Simulation summary

NH3 adsorbed on the (10-15) surface of ruthenium precovered with 1.2 dmpd per nm² (1.69 nm² cell, dmpd: 2,4-dimethylpentadienyl) was studied in r2SCAN+rVV10//rev-vdW-DF2 (remark: the same calculation in rev-vdW-DF2 missed its lab check on clean surfaces), where its adsorption energy (negative if bound) equals -1.34 eV.
Within rev-vdW-DF2, WOF4 adsorbed on Si-terminated tetragonal WSi2(112) precovered with 12.1 O per nm² (1.24 nm² cell) (remark: this method missed its lab check on clean surfaces; the surface itself rearranges; an adsorbed state may be short-lived; it may split as it lands; may include a further rebuilding of the surface) is found to have an adsorption energy (negative if bound) of -0.60 eV and a change in adsorption energy from the clean surface (positive if weaker) of -0.04 eV.